## In$_{4}$C$_{2}$Ge (space group #160), at 4 GPa
rev-vdW-DF2 results
average volume per atom: 19.4 Å^3/atom

## Bi4SeS (space group Pc)
MACE-MPA-0 (machine-learned potential) results
remark: doubtful: it relaxed to a cell whose proportions differ from the given one's by over 8%; without LO-TO splitting
highest phonon wavenumber at q = 0 (without LO–TO splitting): 237 1/cm

## EuVSi3 (space group P63/mmc)
PBE+U results
maximum site-projected spin moment: 6.640 Bohr magnetons

## Hf$_{2}$ZrS$_{6}$ (space group #164), +0.75% uniaxial strain along [1-100]
r2SCAN+D3(BJ) results
strain-induced change in total energy: 0.554 meV/atom
uniaxial stress σ (positive in tension): 1.054 GPa